{"formula": "trigonal Sn2GeSi5", "sg": "P3m1, #156", "case": "(0001) in-plane biaxial strain of +0.8%", "xc": "HISS+SOC", "cell volume per atom [Å^3/atom]": 23.8}
{"formula": "rhombohedral HIrS2", "sg": "R3m, #160", "xc": "TPSS", "hole effective mass (harmonic mean over directions) [mₑ]": 0.989}
{"formula": "MgMn2O8", "sg": "P-3m1", "xc": "optB86b-vdW+U", "lowest zone-center optical phonon frequency (negative if imaginary) [1/cm]": -47.17}
{"formula": "tetragonal FeRh2Sb", "sg": "I4/mmm, #139", "xc": "HSE12s", "calculated energy band gap [eV]": 0.00}
{"formula": "hexagonal ZrSSe", "sg": "P6_3mc, #186", "xc": "PBE0", "calculated smallest valence-to-conduction band gap at the same k-point [eV]": 2.713}
{"formula": "tetragonal HfTiZrPd", "sg": "P4mm, #99", "xc": "SevenNet-0 (machine-learned potential)", "elastic constant C44 [GPa]": 3.58, "isotropic Poisson ratio (VRH)": 0.469, "longitudinal wave speed c_L in a polycrystal [km s⁻¹]": 3.932, "S-wave velocity of the polycrystalline material [km s⁻¹]": 0.958, "Debye temperature from elastic wave velocities [K]": 121.3}
{"formula": "Sc2HfInC", "sg": "P4/mmm", "xc": "r²SCAN", "ΔH_f [eV atom⁻¹]": -0.77}
{"formula": "orthorhombic LaInOSe2", "sg": "Aem2, #39", "xc": "MS1", "cell volume per atom [Å^3/atom]": 23.3}
{"formula": "scheelite-type SrMoO4", "sg": "I4_1/a, #88", "case": "(001) in-plane biaxial strain of +0.75%", "xc": "HSE06", "calculated smallest valence-to-conduction band gap at the same k-point [eV]": 5.249}
{"formula": "orthorhombic Cu2SnS3", "sg": "Imm2, #44", "case": "external pressure of 12 GPa", "xc": "BEEF-vdW", "near-Fermi-level density of states (DOS, window half-width ≈ 0.2 eV) [states/eV per atom]": 0.032}
{"formula": "Mg3Zn2HgS6", "sg": "P3m1", "xc": "r2SCAN+rVV10", "electron effective mass [mₑ]": 0.25}
{"formula": "monoclinic Au2Ag8InSb", "sg": "C2/m, #12", "xc": "r²SCAN", "remark": "doubtful", "near-Fermi-level density of states (DOS, window half-width ≈ 0.4 eV) [states/eV per atom]": 0.242}